We ran DD-r²SCAN on an arsenic dopant on an oxygen site in baddeleyite-type HfO2 (4-fold Hf-coordinated O site, mean distance 2.20 Å, total magnetic moment 0 μB for q = +3 and 1 μB for q = +2, metastable configuration for q = +2) (remark: it has rearranged away from the named sites; one charge is never the lowest (negative U); the host also self-traps holes; such values missed their lab check) and found that its vertical emission energy if radiative (hole capture at charge +2) is 2.15 eV and its vertical photoionization energy (hole release from charge +3) is 5.80 eV.